Calculated properties

Formula, Space group, System, Theory, Remark, Result
reaction Ti(N(CH3)2)2* → Ti(N(CH3)2)* + N(CH3)2* on Si/Ti-terminated Ti5Si3(0001), -, -, RPBE//rev-vdW-DF2, its magnetic state may differ from rev-vdW-DF2's; the program warned about an electronic state, activation energy from the adsorbed reactant 0.52 eV
amorphous SiO2 with 4.1 OH per 100 Å² of surface, -, "full inhibitor layer of hexamethyldisilazane (bound by SiMe3(NHSiMe3) + H* → SiC3H9* + SiC3H11N), 1.45 nm² periodic slab, molecular surface concentration 2.8 nm⁻²", r2SCAN+rVV10, one patch of a glass that a learned potential made; the slab has a lower form, "diameter of the largest gap after removing the most weakly bound molecule 5.1 Å; A_vdW/A_surface, with A_vdW the area covered by the molecules' van der Waals spheres 0.79; maximum pinhole diameter 3.2 Å; average height of each molecule's highest atom above the surface 3.1 Å"
Si-O hydrolysis step in acidic wet etching of SiO2 (modeled by the Si(OH)3-OSiH3 cluster) with aqueous H3O⁺, -, "2 additional explicit H₂O, etchant at 1 mol L⁻¹, associative reaction path", DLPNO-CCSD(T)/CBS//B3LYP-D4 plus ωB97M-V/SMD solvation, "this method missed its lab check; probably too high, as the hydronium must stay beside the bond", "ΔG_RC relative to isolated reactants (T = 25 °C) 27.5 kJ/mol; free energy of TS1 (Si–O formation with H transfer) relative to the isolated reactants at 25 °C 82.2 kJ/mol; ΔG of the adduct intermediate with respect to the separate reactants at 25 °C 74.9 kJ/mol; Gibbs free energy of TS2 (Si–O bond cleavage with H transfer) relative to the separated reactants at 25 °C 85.8 kJ/mol; G_rel of the product complex (25 °C, reference: infinitely separated reactants) 49.7 kJ/mol"
dissociation of adsorbed SiH4 into adsorbed SiH3 and H on F-precovered Mo(110) (10.7 F atoms per nm²), -, 1.12 nm² of surface per periodic cell, rev-vdW-DF2, "this method missed its lab check on clean surfaces' barriers; the layer rearranges into a higher form than its reference, and a lower one may exist; an adsorbed state may be short-lived; it may split as it lands; the layer has a lower arrangement that the search missed; the top lies below the separated reactants or products", activation energy from the adsorbed reactant -0.06 eV
vapor-phase ligand metathesis of Si(OCH3)4 with Al(CH3)3 giving Si(CH3)(OCH3)3 and Al(CH3O)(CH3)2, -, -, transition-state theory with Eckart tunneling on ωB97M-V//ωB97X-D3(BJ), not checked against measurements, "log10 k at 100 °C (high-pressure limit, k in cm³ molecule⁻¹ s⁻¹) -20.6; log10 k at 200 °C (high-pressure limit, k in cm³ molecule⁻¹ s⁻¹) -19.6; log10 k at 300 °C (high-pressure limit, k in cm³ molecule⁻¹ s⁻¹) -18.9; log10 k at 400 °C (high-pressure limit, k in cm³ molecule⁻¹ s⁻¹) -18.4"
Cl-loss channel forming TaCl4(OH2)⁻ in DEA to gaseous TaCl5(OH2), -, -, r2SCAN-D4//ωB97X-D3(BJ), not checked against measurements, thermochemical threshold at 0 K 2.28 eV
ZnInGaO4, R3m, "Pt on In's site, ordered model, charge +1", DFT (PBEsol), its small supercell probably lowers the symmetry, platinum–oxygen distance for the 6 closest oxygen neighbors 2.04 Å; Pt–O stretching force constant for the 6 nearest O neighbors 10.1 eV/Å²
HfO2/SiO2 bilayer on (001) silicon, -, Si atom (bonded to 4 O at 1.60 to 1.64 Å; 4.5 Å from the defect's centre; 1.8 Å into the amorphous SiO2 from the SiO2/HfO2 interface nearest the channel's upper face) at interstitial H (charge +1; 1.3 Å into the amorphous SiO2 from the Si/SiO2 interface at the channel's upper face) in a stack, r2SCAN ΔSCF on HSE06 geometries, atoms' shifts narrowly missed their lab check; one small model of the interface; the frozen core made Si's shifts 12% too large in test molecules; includes this model's interface dipole, silicon 2p core-electron binding energy relative to its average inside the Si with the defect absent 3.48 eV
gaseous Se(tBu)Cl, -, name: (tert-butyl)chloroselenium, ωB97M-V//ωB97X-D3(BJ), not checked against measurements, vertical ionization energy 8.51 eV; AIE 8.38 eV; adiabatic EA 1.45 eV; vertical detachment energy (VDE) of the anion 2.99 eV
gas-phase reaction SiH3(NHiPr) → SiH3 + NHiPr, -, -, r2SCAN-D4//PBE0-D3(BJ), not checked against measurements, bond strength as the dissociation enthalpy at T = 298 K 370.8 kJ/mol
one sodium atom on an unsupported 1H-phase WS2 monolayer with one sulfur vacancy on the upper side, -, "deposited from above, final relaxed position, 80 atoms in the periodic sheet", r2SCAN+rVV10, -, HOMO energy referenced to vacuum at the atom-bearing face -4.48 eV; LUMO energy relative to the vacuum level on the atom's side -3.90 eV
the gas-phase ligand exchange Ru(Me-amd)2(CO)2 + SiH2Cl2 → Ru(Me-amd)Cl(CO)2 + SiH2ClN(C(CH3)(NCH3))(CH3), -, "Me-amd: N,N'-dimethylacetamidinate", PBE0-D3(BJ)//ωB97X-D3(BJ), not checked against measurements; the saddle lies below the separated products, "ΔH‡ (298 K, singlet path, vs. separated reactants) 9.1 kJ/mol"
Ta(NH3)* → Ta(NH2)* + H* on the N-terminated ε-TaN(10-11) surface, -, -, RPBE//rev-vdW-DF2, this method puts whole depositions too far uphill, ΔE_r (each adsorbed species calculated separately) -1.19 eV
"bare NiSi(010), in the setting Pnma, whose b is the shortest axis", -, "surface Ni atom (bonded to H and 5 Si, and to Si of the adsorbate; 0.2 Å above the adsorbate-free surface's top heavy atom) beside intact adsorbed SiH4, coverage 0.89 per nm²", RPBE ΔSCF on r2SCAN+rVV10 geometries, "its lab check passed, but had no case like this; the thin slab distorts; the surface is metastable, as it has a lower form; its calibration, in a metal, may not carry over; at best metastable, as a reacted form is lower", Fermi-referenced Ni 2p3/2 XPS binding energy calibrated to a single measured peak 853.20 eV
rutile SnO2, #136, "C incorporated on the O sublattice, charge -1, spin 1/2, about C2v symmetry, nucleus: Sn with 6 O at 1.99 to 2.08 Å, 4.72 Å from the atom with the most spin", HSE06 hybrid DFT, the isotropic part lacks core polarization, a_iso(¹¹⁹Sn) 38.8 MHz; anisotropic ¹¹⁹Sn hyperfine coupling constant b (A∥ = a + 2b) 0.74 MHz
intermediate in the aqueous cleavage of the Si-H bond of SiH(GeH3)F-H (a cluster model of SiGe) by HF2⁻, -, "3 further explicit waters, etchant at 1 mol/L, associative path; at this point: adduct", B3LYP-D4/C-PCM, -, d(Si–H) for the bond to the leaving group 1.484 Å
2H-WSe2, P63/mmc, "P on Se's site next to interstitial H, 2H polytype, at the measured lattice, charge 0, C3v symmetry", DFT (PBEsol), -, P–H bond length at the defect 1.429 Å
InGaZnO4 (R3m) with Ge on 6.25% of the Zn sites (7.7×10²⁰ cm⁻³), -, "crystal with Ga and Zn in separate layers, periodic array of neutral dopants, at the undoped r2SCAN lattice, no spin-orbit coupling", LAK on r2SCAN geometries, the same calculation in HSE06 missed its lab check, "c-axis optical effective mass of the undoped host at the same electron density in the rigid-band approximation 0.604 m0; optical effective mass perpendicular to the c axis (undoped host, rigid bands, same electron concentration) 0.456 m0"
gas-phase reaction TeCl(SH) → TeCl + SH, -, -, PBE0-D3(BJ), not checked against measurements; spin-orbit coupling is treated only roughly, bond strength as the dissociation enthalpy at T = 298 K 225.3 kJ/mol; entropy change of the reaction at 298 K and 1 bar 127 J/(mol K)
single F atom inserted into amorphous Ti35Al15N50, -, "in one cell, at the highest saddle of the easiest endless path, with nearby atoms Ti 2.00, Al 2.27, N 2.28 Å away, without zero-point energy", RPBE on rescaled r2SCAN geometries, not checked against measurements; for H in metallic glasses such barriers are mostly above the measured ones; a learned potential made the glass, activation energy Q_p for permeation from gaseous F2 on a per-atom basis -1.74 eV
"boron-doped zinc blende AlN, 16.7 at.% on the cation sublattice", -, "0 GPa, Al40B8N48 quasirandom supercell, single configuration", HSE06 on r2SCAN+rVV10 geometries, not checked against measurements, "ΔE_v relative to wurtzite (anion alignment) -0.83 eV; E_CBM − E_CBM(wurtzite), aligned at the anions -1.37 eV"
pristine β-Si3N4(0001), -, "Cl atom (in Cl3Si; bonded to Si; one of 2 alike) of reacted SiCl4 (split into Cl3Si (on N and Si) and Cl (on Si)), surface coverage 0.67 nm⁻²", PBEsol ΔSCF on r2SCAN+rVV10 geometries, "not checked against measurements; the surface is metastable, as it has a lower form; other products may be lower", Cl 2p3/2 BE shift (reference: Cl attached to Si in SiCl4 vapor) -1.08 eV
Hf(MeCp)2Me(OMe) adsorbed on bare Cu2O(111), -, "molecular adsorption, coverage 0.81 nm⁻²", r2SCAN+rVV10, "at best metastable, as a reacted form is lower in r2SCAN+rVV10", largest Δr(C–O) upon adsorption 0.037 Å
amorphous silicon oxycarbide with 9% C and no H (modelled as Si42C10O64), -, "one CO2 molecule, at one cell's bottleneck, in a ring of 6 Si, 2 C and 4 O atoms, centred 1.61 Å from the nearest atom of the undisturbed glass, closest contact O to O 2.32 Å", PBE0-D3(BJ) on r2SCAN+rVV10 geometries, "not checked against measurements; the glass is a bond-switching model; for the intact gas, which may also react with the glass", "permeation energy barrier ΔE_perm (top of the easiest pathway through the glass, with the free gas as zero) 3.08 eV; diffusion activation energy E_D (maximum along the most favourable pathway through the glass, measured from the most stable site) 3.59 eV"